Simulation summary

Crystal  Symmetry  System  Functional  Remark  Result  measured
L10 VIr  P4/mmm  no spin  DFT (r2SCAN)  -  formation energy from the elements -0.6 eV per atom  -
orthorhombic Rb3TaO4  Pnma, orthorhombic  -  a fit to the RPA's screening (on r2SCAN's bands)  -  inverse screening length μ 1.30 Å⁻¹  -
monoclinic Hf2CuAs  P21/m, monoclinic  (10-1) surface plane  RPBE  -  CO adsorption energy using the revised PBE functional of Hammer, Hansen and Nørskov -1.41 eV  -
orthorhombic NbNiAl  Amm2, orthorhombic  -  DFT (r2SCAN)  the magnetic order is undecided  maximum magnetic moment on an individual atom 0.45 μB; magnetic polarization J 0.18 T; unsigned degree of spin polarisation at EF 0.00 %; energy of the lowest non-ferromagnetic order relative to the ferromagnetic state 0.0 meV per magnetic atom  -
orthorhombic Sb2TeSe5  Cmcm, orthorhombic  -  r2SCAN+rVV10  -  net magnetization 0.0 μB per atom  -
LaSeF  P63/mmc  -  DFT (r2SCAN)  -  density 6.18 g/cm^3; energy relative to competing phases -19 meV per atom; energy of cohesion 5.79 eV per atom  -
Nb  Im-3m  (321) surface  DFT (r2SCAN)  -  work function φ 4.1 eV  Nb (bcc, Im-3m): work function = 3.99 eV (thermal work function)
monoclinic InGa2AlO6  C2/m, monoclinic  (100) surface plane  HSE06, as a correction to r2SCAN+rVV10  -  E_vac − E_VBM (HSE06) 7.67 eV; hybrid-functional (HSE06) electron affinity at the most stable facet 3.58 eV  -